copper (Cu) [Fm-3m], solute element Al at the (111)-oriented free surface, close-packed A step (square microfacet), unreconstructed vicinal (557) surface, terrace width 12.4 Å, one Al per 7.6 Å of step length | RPBE on rescaled PBEsol geometries (remark: not checked against measurements; the binding is too near zero to tell its sign) | binding energy to the step (from its best terrace site to its best step site, positive if it gathers at steps): -0.02 eV | change in the step energy per length (on moving the Al from the terrace to the step): 3 meV/Å | log10 of the ratio of its best step site's occupancy to its best terrace site's (dilute Boltzmann estimate at 25 °C): -0.3 | log10 of the ratio of its best step site's occupancy to its best terrace site's (dilute Boltzmann estimate at 200 °C): -0.2 | log10 of the ratio of its best step site's occupancy to its best terrace site's (dilute Boltzmann estimate at 400 °C): -0.1